Simulation summary

formula, symmetry, case, lab value, method, result
LiPbOCl, "C2/m, monoclinic", -, -, HSE, calculated band gap Eg 3.50 eV
TlPbBrCl2, Cmcm, -, -, a fit to the RPA's screening (on r2SCAN's bands), inverse screening length 1.17 Å⁻¹
ZnTa2O6, P-31m, -, -, r²SCAN, density 8.34 g/cm^3; cohesive energy (E_coh) 6.52 eV atom⁻¹
IrSiS, "P2_1/c, monoclinic", -, -, r²SCAN, formation energy per atom -0.72 eV atom⁻¹
Ag2PdCl4, Cmce, -, -, r2SCAN+rVV10, density 4.82 g/cm^3; formation energy with respect to competing phases 14 meV/atom; cohesive energy (E_coh) 2.97 eV atom⁻¹
RbNbO3 (rubidium niobate), "I4/mmm, tetragonal", no spin, -, r²SCAN, formation energy per atom -2.62 eV atom⁻¹
ZrIrP, "F-43m, cubic", -, -, HSE, calculated band gap Eg 1.57 eV
Y4Mg3Co2, "P2/m, monoclinic", -, -, r²SCAN, magnetic moment per atom 0.00 μB per atom
Ba3Au2As2, "Immm, orthorhombic", -, -, GGA-PBE, magnetic moment per atom 0.00 μB per atom
SrZrO3 (strontium zirconium trioxide), "Pnma, orthorhombic", -, density = 5.48 g/cm³, r²SCAN, density 5.42 g/cm^3; formation energy with respect to competing phases -38 meV/atom; cohesive energy (E_coh) 6.79 eV atom⁻¹
LiClO4·H2O, "C2/c, monoclinic", -, -, r²SCAN, density 2.28 g/cm^3; formation energy with respect to competing phases 34 meV/atom; cohesive energy (E_coh) 3.21 eV atom⁻¹
WNi2Os, "Pmmn, orthorhombic", -, -, r²SCAN, shear modulus 111 GPa; Young modulus 297 GPa